Computed values

PtAg5 in P4/mmm, neutral Pt vacancy, 24-atom cell, Pt-rich by r²SCAN+D3(BJ)-ATM → formation energy 0.9 eV
YCuS₂ in No. 14, neutral hydrogen interstitial, 32-atom cell, from the pure elements by mBEEF (remark: doubtful: it includes the strain energy of another functional's geometry) → formation energy 1.4 eV
SbSe₂ in No. 164, 2D slab, 3 layers by rVV10 → density of states within about 0.2 eV of the Fermi level 0.673 states/eV per atom
Mo2PtAl9 in R3, Zn substituting for Al (site 3 of 5), 1 in 36 by SOGGA → density of states within about 0.4 eV of the Fermi level 0.408 states/eV per atom